Simulation summary

r2SCAN+rVV10 run on P213 ZrOS(110) on I-42d CuInS2(110) finished: work of separation (WoS) = 1.20 J m-2, minimum distance across the interface d_min = 2.29 Å, interface dipole potential = 0.0877 eV
r2SCAN+rVV10 with HSE06 band edges run on BN/MgAl2S4 heterobilayer finished: conduction band discontinuity ΔEc (positive if higher in BN) = 1.89 eV
r2SCAN+rVV10 with HSE06 band edges run on F-43m BN(110)/Fm-3m SrS(100) finished: valence band discontinuity ΔEv (positive if higher in BN) = -2.62 eV, conduction band discontinuity ΔEc (positive if higher in BN) = -0.249 eV
r2SCAN+rVV10 run on Pm-3m MgPd(110) on I-43d Bi4Si3O12(110) (remark: this method failed a lab check: work of separation) finished: work of separation (WoS) = 1.29 J m-2